Ag substituting for Pd in MgPt5Pd2 (C2/m) (1 in 8) was studied in HSE12s, where its density of states within about 0.4 eV of the Fermi level equals 0.628 states/eV per atom.
A neutral F vacancy in NbGaF6 (P312) (24-atom cell, from the pure elements) was studied in DFT (LDA) (remark: doubtful: it includes the strain energy of another functional's geometry), where its formation energy equals 5.38 eV.
Within PET-OMat-S (machine-learned potential), Pt2Ni3GeSi3 (Amm2) is found to have a bulk modulus of 162 GPa.
Within DFT (LDA), V_Rb[0] in rubidium hexachlorotechnetate(IV) (Fm-3m) (36-atom cell, from the pure elements) is found to have a formation energy of 4.53 eV.
V_La[0] (7-fold site) in La3Pd4 (P2_1/m) (28-atom cell) was studied in r2SCAN+rVV10, where its density of states within about 0.4 eV of the Fermi level equals 0.566 states/eV per atom.
The (100) facet of Ti5Au2Al (I4/mmm) (4.0 Å film) was studied in DFT-r2SCAN, where its surface energy equals 1.80 J/m².
Within r2SCAN+D3(BJ), a nanosheet of diindium pentatelluride(II) (C2/c) (3 layers) is found to have an ionization energy of 5.10 eV.
The (010) facet of Y2PdAuAl4 (Amm2) (10.9 Å film) was studied in DFT-r2SCAN, where its density of states within about 0.2 eV of the Fermi level equals 0.369 states/eV per atom.
Within MACE-MPA-0 (machine-learned potential), the (11-20) facet of SrRuAlO6 (P312) (10.0 Å film) is found to have a surface energy of 0.57 J/m².
VAl4O7 (Cmcm) was studied in DFT-HSE06, where its lattice constant a equals 12.79 Å, its lattice constant b equals 7.194 Å and its lattice constant c equals 5.981 Å.
Within DFT-r2SCAN, the (100) surface of Ca4PbTe5 (I4/mmm) (6.7 Å film) is found to have an electron affinity of 4.10 eV.
Within DFT-PBEsol, Mn3Co2Pt2Ni5 (Pm) is found to have a lattice constant a of 5.107 Å, a lattice constant b of 3.560 Å and a lattice constant c of 8.037 Å.
Within PBEsol+DMFT, a neutral In-on-Ta antisite in TaNi6In (P4/mmm) (32-atom cell) is found to have a largest lasting moment of a d shell in the paramagnet of 0.105 μB and a largest instantaneous moment of a d shell of 1.018 μB.
Within mBJ, Ba2PbPdO4 (I4/mmm) is found to have a reflectance at 589 nm of 35.95 %, a refractive index at 589 nm of 3.566, an extinction coefficient at 589 nm of 1.192, a refractive index at 193 nm of 1.866 and an extinction coefficient at 193 nm of 0.719.
The (10-10) facet of PdWP2 (P6_3/mmc) (11.8 Å film) was studied in DFT-HSE06, where its work function equals 4.80 eV.
Within r2SCAN+SOC, NiAs-type CoSb (P63/mmc) is found to have a density of states within about 0.4 eV of the Fermi level of 0.675 states/eV per atom.